Simulation summary

1. orthorhombic SrCuIn4 (space group No. 63), spin-paired calculation: r2SCAN formation energy from the elements -0.34 eV atom⁻¹
2. Fe2AlMoO6 (space group R3): r2SCAN+U formation energy from the elements -2.15 eV atom⁻¹
3. rhombohedral BiTe3 (space group No. 166): HSE06 computed smallest direct gap 0.71 eV
4. hexagonal ZrNiAsH (space group No. 187): r2SCAN D_calc 7.67 g/cm³, energy above the convex hull of competing phases 36 meV/atom, N(E_F) 0.06 per eV per atom
5. Sc3WO6 (space group R32): r2SCAN+U largest atomic magnetic moment 1.47 μ_B, magnetisation μ_0M 0.00 T, energy of the lowest non-ferromagnetic order relative to the ferromagnetic state -326 meV per magnetic atom
6. trigonal MgPdInSb3 (space group No. 156): r2SCAN+rVV10 formation energy from the elements -0.37 eV atom⁻¹
7. monoclinic CrTi3Se6S2 (space group No. 8): r2SCAN+rVV10 (remark: the magnetic order is undecided) net spin moment 0.22 μB/atom
8. CoBe2 (space group I4/mmm): r2SCAN G-modulus 125 GPa, Young's modulus 304 GPa
9. VWSi2 (space group Pm): r2SCAN atomic volume 13.4 Å3/atom
10. monoclinic Rb8Ag2WS8 (space group No. 5): r2SCAN formation energy from the elements -1.05 eV atom⁻¹
11. cubic K2LiIrH6 (space group No. 225): r2SCAN atomic volume 12.0 Å3/atom
12. tetragonal TaV2Al (space group No. 123): r2SCAN largest atomic magnetic moment 1.81 μ_B, magnetisation μ_0M 0.00 T, abs((N_↑ − N_↓)/(N_↑ + N_↓)) at E_F 0.00 %, energy of the lowest non-ferromagnetic order relative to the ferromagnetic state -151.5 meV per magnetic atom
13. orthorhombic InSn2Sb (0 2 1) surface (space group No. 59): r2SCAN+rVV10 (remark: perhaps lowered by a distortion) surface formation energy 0.60 J/m^2
14. orthorhombic TlMgGaF6 (space group No. 74): r2SCAN atomic volume 14.6 Å3/atom
15. hexagonal Ti3C (space group No. 194): r2SCAN (remark: the magnetic order is undecided) net spin moment 0.00 μB/atom
16. tetragonal LaPd6Si3 (space group No. 123): r2SCAN D_calc 8.10 g/cm³, energy above the convex hull of competing phases 240 meV/atom, energy of cohesion 4.83 eV atom⁻¹, N(E_F) 0.49 per eV per atom
17. rhombohedral Ti4Mn2Al (space group No. 166), double counting: fixed, bands: r2scan, kelvin: 600: r2SCAN+DMFT at 600 K with a fixed double counting DMFT magnetic-ion character of the band-edge states (lesser of the two edge values, 0 if there is no gap or a broad band defines it) 0.00 %
18. monoclinic Li4SrLa15Co4O32 (space group No. 5): r2SCAN+U D_calc 6.71 g/cm³, energy above the convex hull of competing phases -7 meV/atom
19. orthorhombic AgV2O5 (space group No. 62): r2SCAN+U atomic volume 13.4 Å3/atom
20. orthorhombic MgMn3CoNi3 (space group No. 47): r2SCAN bulk modulus K 152 GPa
21. rhombohedral LuTaRu4Sn2 (space group No. 166): r2SCAN D_calc 12.60 g/cm³, energy above the convex hull of competing phases 7 meV/atom, energy of cohesion 6.02 eV atom⁻¹, N(E_F) 0.03 per eV per atom
22. cubic MgCu (2 2 1) surface (space group No. 221): r2SCAN electron work function 3.83 eV
23. In27As24S4 (space group R3): r2SCAN+rVV10 bulk modulus K 52 GPa
24. GeRuO3 (space group Pmn21): r2SCAN atomic volume 10.2 Å3/atom
25. rhombohedral Mo5Se8 (space group No. 160): r2SCAN+rVV10 D_calc 6.53 g/cm³, energy of cohesion 4.38 eV atom⁻¹, N(E_F) 0.433 per eV per atom
26. rhombohedral CsGeBr3 (space group No. 160): G0W0 with the Wannier-Mott model (from r2SCAN) lowest direct exciton energy (G0W0+BSE) 2.16 eV
27. orthorhombic Co13Pt3 (space group No. 25): r2SCAN computed band gap E_g 0.00 eV
28. orthorhombic V4CP2 (space group No. 55): r2SCAN bulk modulus K 199 GPa
29. IrV2O6 (space group P42/mnm), double counting: following, bands: r2scan, kelvin: 600: r2SCAN+DMFT at 600 K, paramagnetic gap in the paramagnetic DMFT spectral function 0.0 eV, largest long-time local moment (z component, paramagnetic DMFT) 0.43 μ_B, maximum root-mean-square z component of the instantaneous local moment in DMFT 1.52 μ_B
30. monoclinic Li4Be3O5 (space group No. 5): r2SCAN net spin moment 0.00 μB/atom
31. trigonal Ti3NbMn6Al2 (11-21) surface (space group No. 156): r2SCAN surface formation energy 2.13 J/m^2
32. orthorhombic NiMoN2 (space group No. 38): r2SCAN D_calc 7.95 g/cm³, energy above the convex hull of competing phases 69 meV/atom, energy of cohesion 5.23 eV atom⁻¹, N(E_F) 0.30 per eV per atom